Calculated properties

crystal; space group; case; method; result
Mo1 S10 Ta4; Cm; isolated sheet, 2L; PBE+D3(BJ); density of states within about 0.2 eV of the Fermi level 0.496 states/eV per atom
L12 Ni3Fe(111) surface; -; 8.2 Å thick film; DFT (PBE); "density of states within about 0.2 eV of the Fermi level 0.857 states/eV per atom; spin polarisation near the Fermi level -68.54 %; largest spin moment on one atom 2.958 μB"